Within a model fitted to full electron-phonon transport (PBEsol, on bands fitted to HSE06's), Si2BP [I-42d] is found to have an n-type PF_max (averaged over directions, model fitted to full electron-phonon matrix elements) of 51 μW/(cm K²).
Within a model fitted to full electron-phonon transport (PBEsol, on bands fitted to HSE06's), Ge5S6 [F-43m] (carriers: both) is found to have an n-type PF_max (averaged over directions, model fitted to full electron-phonon matrix elements) of 4.9 μW/(cm K²).
Within a model fitted to full electron-phonon transport (PBEsol, on bands fitted to HSE06's), AlSi7C7N [R3m] (carriers: electrons) is found to have an n-type PF_max (averaged over directions, model fitted to full electron-phonon matrix elements) of 46 μW/(cm K²).
Within a model fitted to full electron-phonon transport (PBEsol, on bands fitted to HSE06's), BeZn2HgSe4 [I-4] (carriers: electrons) is found to have an n-type PF_max (averaged over directions, model fitted to full electron-phonon matrix elements) of 5.6 μW/(cm K²).
Within a model fitted to full electron-phonon transport (PBEsol, on bands fitted to HSE06's, with spin-orbit coupling), ordered Sn0.5Si0.5 [F-43m] (carriers: both) (remark: not converged) is found to have an n-type PF_max (averaged over directions, model fitted to full electron-phonon matrix elements) of 82 μW/(cm K²).
Within a model fitted to full electron-phonon transport (PBEsol, on bands fitted to HSE06's, with spin-orbit coupling), As2Te2S [R-3m] is found to have an n-type PF_max (averaged over directions, model fitted to full electron-phonon matrix elements) of 10 μW/(cm K²).
Sn4Ba2Te5S [P-3m1] (carriers: both) was studied in a model fitted to full electron-phonon transport (PBEsol, on bands fitted to HSE06's, with spin-orbit coupling), where its n-type PF_max (averaged over directions, model fitted to full electron-phonon matrix elements) equals 6.3 μW/(cm K²) and its optimised power factor S²σ for hole doping (directional mean, model calibrated on full matrix elements) equals 8.8 μW/(cm K²).
Within a model fitted to full electron-phonon transport (PBEsol, on bands fitted to HSE06's), NaHoTe2 [R-3m] (carriers: electrons) is found to have an n-type PF_max (averaged over directions, model fitted to full electron-phonon matrix elements) of 14 μW/(cm K²).
ordered Cd0.25Zn0.75Te [P-43m] (carriers: electrons) was studied in a model fitted to full electron-phonon transport (PBEsol, on bands fitted to HSE06's, with spin-orbit coupling), where its n-type PF_max (averaged over directions, model fitted to full electron-phonon matrix elements) equals 8.3 μW/(cm K²).
CuBe2BSe4 [I-42m] (carriers: electrons) was studied in a model fitted to full electron-phonon transport (PBEsol, on bands fitted to HSE06's, with spin-orbit coupling), where its n-type PF_max (averaged over directions, model fitted to full electron-phonon matrix elements) equals 22 μW/(cm K²).
Within a model fitted to full electron-phonon transport (PBEsol, on bands fitted to HSE06's), Nd2O3 [P-3m1] (carriers: electrons) is found to have an n-type PF_max (averaged over directions, model fitted to full electron-phonon matrix elements) of 4.2 μW/(cm K²).
Within a model fitted to full electron-phonon transport (PBEsol, on bands fitted to HSE06's, with spin-orbit coupling), PtS2 [P-3m1] (carriers: electrons) (remark: not converged) is found to have an n-type PF_max (averaged over directions, model fitted to full electron-phonon matrix elements) of 72 μW/(cm K²).
Within a model fitted to full electron-phonon transport (PBEsol, on bands fitted to HSE06's, with spin-orbit coupling), RhKTe2 [R-3m] (carriers: electrons) is found to have an n-type PF_max (averaged over directions, model fitted to full electron-phonon matrix elements) of 64 μW/(cm K²).
Ga2ZnGeAs4 [I-42m] (carriers: electrons) was studied in a model fitted to full electron-phonon transport (PBEsol, on bands fitted to HSE06's), where its n-type PF_max (averaged over directions, model fitted to full electron-phonon matrix elements) equals 35 μW/(cm K²).
Within a model fitted to full electron-phonon transport (PBEsol, on bands fitted to HSE06's), Ag2InAlSe4 [I-4] (carriers: electrons) is found to have an n-type PF_max (averaged over directions, model fitted to full electron-phonon matrix elements) of 7.5 μW/(cm K²).
ordered In0.25Ga0.75N [Pmn2_1] was studied in a model fitted to full electron-phonon transport (PBEsol, on bands fitted to HSE06's), where its n-type PF_max (averaged over directions, model fitted to full electron-phonon matrix elements) equals 16 μW/(cm K²).